Computed values

DFT (r2SCAN) gives the S_O-Fᵢ complex in m-HfO₂ (charge state -1, at the O site coordinated by 3 Hf at 2.04–2.14 Å) a Bader charge on a single O atom at 3.1 Å from the defect centre of -1.29 e, a mean QTAIM charge q(O) of 2 atoms 3.2 Å from the centre of the defect of -1.35 e, a mean QTAIM charge q(O) of 2 atoms 3.4 Å from the centre of the defect of -1.31 e, a Bader charge on a single Hf atom at 3.6 Å from the defect centre of 2.67 e, a Bader charge on a single Hf atom at 3.7 Å from the defect centre of 2.62 e and a Bader charge on a single O atom at 3.8 Å from the defect centre, the lower of 2 distinct values there of -1.35 e.

harmonic transition-state theory on optB88-vdW//rev-vdW-DF2 predicts that the decomposition AlCl₂* → AlCl* + Cl* over Al-terminated γ-TiAl(110) (remark: the same calculation in rev-vdW-DF2 missed its lab check on barriers) has a 200 °C forward rate constant, log10(k/s⁻¹) of 9.4, a 300 °C forward rate constant, log10(k/s⁻¹) of 10.0, a 400 °C forward rate constant, log10(k/s⁻¹) of 10.4 and a log10(k_rev/s⁻¹) at 300 °C, per site at unit coverages of 11.8.